{"formula": "KScS2", "sg": "C2", "xc": "DFT-PBEsol", "remark": "doubtful", "mean electron effective mass [m_e]": 2.43}
{"formula": "NaAu3HfTe4", "sg": "P-43m, no. 215", "case": "(001) plane strained biaxially by +3.6%, remaining dimensions unchanged", "xc": "DFT-PBEsol", "mean electron effective mass [m_e]": 0.11}
{"formula": "CO2 (carbon dioxide)", "sg": "Pbcn, no. 60", "case": "P = 1.5 GPa", "xc": "rVV10", "mean electron effective mass [m_e]": 0.73}
{"formula": "In5Br4I", "sg": "C2/m, no. 12", "case": "+1.2% [001]/[010] shear strain", "xc": "DFT-PBEsol", "remark": "doubtful", "mean electron effective mass [m_e]": 0.22}
{"formula": "K5AgO2Se", "sg": "P4/mmm, no. 123", "case": "at the lattice parameters of K5AgO2Po", "xc": "AK13", "mean electron effective mass [m_e]": 1.33}
{"formula": "Ba2SiTeSe3", "sg": "P2_1/m, no. 11", "xc": "DFT-PBEsol", "mean electron effective mass [m_e]": 0.50}
{"formula": "rhombohedral Ba2BiSbO6", "xc": "DFT-r2SCAN", "mean electron effective mass [m_e]": 0.36}
{"formula": "C2N2Te3", "sg": "Pnma, no. 62", "xc": "DFT (LDA)", "mean electron effective mass [m_e]": 0.55}
{"formula": "SrSiO3", "sg": "Pm-3m", "case": "-1.5% biaxial strain in the (001) plane", "xc": "DFT-PBEsol", "mean electron effective mass [m_e]": 0.34}
{"formula": "In4GaYN6", "sg": "P3, no. 143", "xc": "DFT-PBEsol", "mean electron effective mass [m_e]": 0.11}
{"formula": "Cu6SnMoS8", "sg": "F-43m, no. 216", "case": "P = 8 GPa", "xc": "DFT-r2SCAN", "mean electron effective mass [m_e]": 2.59}
{"formula": "LiH3O2", "sg": "C2/m, no. 12", "case": "(001) plane strained biaxially by +1.5%, remaining dimensions unchanged", "xc": "r²SCAN+D4", "mean electron effective mass [m_e]": 0.56}